At the MEAM (force field) level, Ni3CoFe in R3m shows a cell volume per atom of 11.2 Å³/atom.
According to rVV10, HfZrVTeSe5 in P1 has a cell volume per atom of 25.2 Å³/atom.
According to SCAN+rVV10, Y2AlCo3 in R-3m has a cell volume per atom of 15.5 Å³/atom.
At the PBEsol level, Ba2ZrTiO6 in Fm-3m shows a cell volume per atom of 13.5 Å³/atom.
According to PBEsol, Zr2Hf2SO5 in P1 has a cell volume per atom of 13.7 Å³/atom.
At the r2SCAN+rVV10 level, SnHf3Te4 in I4mm shows a cell volume per atom of 26.4 Å³/atom.
According to PET-OMAD-S (machine-learned potential), CuAuGe4P4 in P2/c has a cell volume per atom of 18.0 Å³/atom.
At the PBEsol level, IrRuMnNb in F-43m shows a cell volume per atom of 14.6 Å³/atom.